Formula & Space group & System & Functional & Result \\
\hline
Sc$_4$GeTe$_3$ & Cmmm & P2/m-ordered & r²SCAN & DOS near E$_F$ (about ±0.4 eV) 0.488 states/eV per atom; E − E(Cmmm ordering) 0.000 meV atom⁻¹ \\
Fe$_7$Pt$_2$Co$_5$ & P4/mmm & - & r²SCAN & DOS near E$_F$ (about ±0.4 eV) 0.523 states/eV per atom; spin polarization P close to the Fermi level -51.40 %; maximum spin magnetic moment on a single atom 3.105 μB \\
Fe$_2$Ni$_9$Ge & P4/mmm & - & LDA & DOS near E$_F$ (about ±0.4 eV) 0.887 states/eV per atom; spin polarization P close to the Fermi level -40.32 %; maximum spin magnetic moment on a single atom 2.867 μB \\
A-site-ordered perovskite YCr$_4$Cu$_3$O$_{12}$ & - & - & GGA-PBEsol & DOS near E$_F$ (about ±0.4 eV) 0.445 states/eV per atom; spin polarization P close to the Fermi level 65.22 %; isotropic shear modulus μ (Hill approximation) 114.0 GPa; Young's modulus (Voigt–Reuss–Hill average) 295.4 GPa; elastic constant C$_{11}$ 403.1 GPa; elastic constant C$_{12}$ 159.7 GPa \\
Y$_2$Cu$_4$Bi$_5$ & I4/mmm & - & r2SCAN+rVV10 & DOS near E$_F$ (about ±0.4 eV) 0.313 states/eV per atom \\
Hf3Ti2Se9Te & P3m1 & at 3 GPa & MS0 & DOS near E$_F$ (about ±0.4 eV) 0.208 states/eV per atom \\
Ta2MnPd9 & P4/mmm & - & HSE & DOS near E$_F$ (about ±0.4 eV) 0.315 states/eV per atom; spin polarization P close to the Fermi level 16.41 %; maximum spin magnetic moment on a single atom 4.544 μB \\
Ti$_3$C$_2$Si MAX phase & - & pressure: 3 GPa & HSE & DOS near E$_F$ (about ±0.4 eV) 0.248 states/eV per atom \\